According to HSE06 on r2SCAN geometries, a Ga atom (bonded to 4 O; to 5 O without the defect; 2.43 Å from the defect) at an O vacancy (charge +2; the missing O was bonded to 2 Ga and 2 Zn; nearest metals Zn at 2.1 Å, Ga at 2.3 Å, Ga at 2.4 Å, Zn at 2.4 Å and Ga at 2.9 Å) in low-density a-InGaZnO$_{4}$ model with ρ = 5.53 g·cm⁻³ (remark: such values missed their lab check; a learned potential made the glass) has a ⁷¹Ga QCC (C_Q) of 12.0 MHz.
According to r²SCAN, a Ga atom (bonded to 4 O; 3.60 Å from the defect) at interstitial H (charge -1; as H on metal; nearest metals Ga at 1.6 Å, Ga at 2.5 Å, Ga at 2.8 Å, Ga at 3.0 Å and Ga at 3.3 Å) in a-GaZnO (Ga:Zn = 5:1) (remark: such values missed their lab check; a learned potential made the glass; usually not the lowest form at this charge) has a ⁷¹Ga QCC (C_Q) of -17.0 MHz and an EFG tensor asymmetry of 0.20.
According to r2SCAN with semicore states, a Ga atom (bonded to 5 O at 1.88 to 2.02 Å) in Ga$_{2}$O$_{3}$ in the amorphous phase (pristine, quenched model 4) (remark: such values missed their lab check; a learned potential made the glass) has a ⁷¹Ga QCC (C_Q) of -11.6 MHz.
According to HSE06 on r2SCAN geometries, a Ga atom (bonded to 4 O; 3.83 Å from the defect) at an O vacancy (charge 0; the missing O was bonded to 1 Ga and 2 Zn; nearest metals Ga at 1.4 Å, Zn at 1.6 Å, Zn at 2.2 Å, Ga at 3.1 Å and Ga at 3.5 Å) in a-GaZnO (Ga:Zn = 1:1) (remark: such values missed their lab check; a learned potential made the glass; the sign means little, as η is near 1) has a ⁷¹Ga QCC (C_Q) of 20.1 MHz.
According to r²SCAN, a Ga atom (bonded to 4 O; 3.16 Å from the defect) at an O vacancy (charge +2; the missing O was bonded to 2 In and 1 Ga; nearest metals In at 2.1 Å, In at 2.7 Å, Ga at 3.0 Å, Ga at 3.1 Å and Ga at 3.2 Å) in amorphous In-Ga oxide (In:Ga = 1:1) (remark: such values missed their lab check; a learned potential made the glass; includes a lasting rearrangement of the glass) has a ⁷¹Ga QCC (C_Q) of 12.4 MHz and an EFG tensor asymmetry of 0.65.